First-principles data

At the PET-OMAD-S (machine-learned potential) level, Cl₆CsInK₂ (No. 148) shows a volume per atom of 34 Å³/atom.
According to r2SCAN, ordered Al₀.₂₅Ga₀.₇₅Se (No. 5) (remark: without LO-TO splitting) has an ω_max(Γ) of 383 cm⁻¹.
According to OFR2, CLa₃ (No. 166) has a volume per atom of 29 Å³/atom.
At the HSE06 level, BaBr₆LaNa (No. 143) shows a lowest zone-center optical phonon frequency (negative if imaginary) of 54.18 cm⁻¹.